DFT results

When In4GaAlN6 (space group #156) is calculated with PET-OMAD-S+D3(BJ) (machine-learned potential), the frequency of the lowest Γ-point optical mode (negative values denote imaginary frequencies) is 48.07 cm-1, the mean κ_lat (T = 300 K) is 50.66 W/(m K), the lattice contribution to the thermal conductivity normal to the c axis at 300 K is 57.02 W/(m K), the c-axis phonon thermal conductivity κph at T = 300 K is 37.92 W/(m K) and the directionally averaged lattice thermal conductivity at 300 K without isotope scattering is 51.44 W/(m K).

When TaNbN2 (space group #189) is calculated with HSE (remark: doubtful: it includes the strain energy of another functional's geometry), the ΔHf is -1.3 eV per atom.

We ran GGA-PBEsol on Ni5Li (space group #123) and found that its net magnetic moment μ is 0.5 μ_B/atom.

We ran HISS on Cr7Ge (space group #200) (-1% isotropic strain within the (001) plane) and found that its electronic density of states near the Fermi level (within about 0.2 eV) is 0.443 states/eV per atom, its elastic strain energy is 4.814 meV atom⁻¹ and its average in-plane normal stress (+ tensile, − compressive) is -7.029 GPa.

When PbWF6 (space group #148) is calculated with SevenNet-0 (machine-learned potential) (remark: without LO-TO splitting), the highest optical phonon frequency at Γ is 526 cm-1.

We ran GGA-PBEsol on ZnB2SiO6 (space group #148) and found that its static k value is 10.

We ran HSE on CrNb2CN2 (space group #71) (+3% biaxial strain parallel to (010), zero out-of-plane strain) and found that its electronic density of states near the Fermi level (within about 0.4 eV) is 0.311 states/eV per atom, its maximum site-projected spin moment is 2.699 μ_B, its elastic strain energy is 37.70 meV atom⁻¹ and its average in-plane normal stress (+ tensile, − compressive) is 17.61 GPa.

When Ba2Cu2HfSe4S (space group #8) is calculated with r²SCAN, the ΔHf is -1.5 eV per atom.

We ran optPBE-vdW on Cd3Zn2Se4Te (space group #44) (remark: doubtful: the gap is so narrow that the bands may be inverted) and found that its conduction-band effective mass is 0.05 m₀.

When 3R-MoTe2 (+1.5% isotropic strain within the (0001) plane) is calculated with rev-vdW-DF2, the elastic strain energy is 4.923 meV atom⁻¹ and the average in-plane normal stress (+ tensile, − compressive) is 2.055 GPa.

When BeHgMnSe3 (space group #44) is calculated with r²SCAN (remark: not the ground state), the maximum site-projected spin moment is 4.436 μ_B.

When Al6P3AsSb2 (space group #156) (+1% strain applied along the [0001] axis) is calculated with mBEEF, the theoretical min. direct gap is 0.726 eV.

We ran DFT-LDA on Ag2Zn2In2TeSe5 (space group #1) and found that its theoretical band gap is 0.0 eV.

We ran r²SCAN on NaMgHgSb (space group #216) and found that its ΔHf is -0.4 eV per atom.

When HfZr2N3 (space group #187) is calculated with BEEF-vdW, the electronic density of states near the Fermi level (within about 0.4 eV) is 0.275 states/eV per atom.

When VNb (space group Cmmm) (on the lattice of TaNb) is calculated with PBEsol+DMFT, the theoretical band gap is 0.0 eV.